{"compound": "tetragonal CuV", "space_group": "#123", "method": "DFT-HSE06", "formation energy [eV/atom]": 0.20}
{"compound": "trigonal BeHg2SeTe2", "space_group": "#156", "method": "DFT-HSE06", "theoretical band gap [eV]": 0.50}
{"compound": "rhombohedral BiLi7O6", "space_group": "#146", "method": "rVV10", "electron effective mass [m_e]": 0.72}
{"compound": "orthorhombic IrRuY", "space_group": "#74", "method": "PET-MAD-S 1.6 (machine-learned potential)", "lowest optical phonon at the zone centre (negative if imaginary) [cm⁻¹]": 59.62}
{"compound": "CdSiN2", "space_group": "I-42d", "system": "-2.4% biaxial strain in the (001) plane", "method": "DFT-PBEsol", "volume [Å³/atom]": 11.6}
{"compound": "LiLuRhSb", "space_group": "F-43m", "method": "DFT-HSE06", "theoretical smallest direct gap [eV]": 1.238, "hole mass (harmonic mean over directions) [m_e]": 0.214}
{"compound": "monoclinic Ag2PtZn2", "space_group": "#8", "method": "DFT-PBEsol", "remark": "doubtful: it relaxed to a cell whose proportions differ from the given one's by over 8%", "formation energy [eV/atom]": -0.20}
{"compound": "Co2Pt2Ni3Al7", "space_group": "P4/mmm", "system": "-2% biaxial strain in the (001) plane", "method": "DFT-HSE06", "volume [Å³/atom]": 12.1}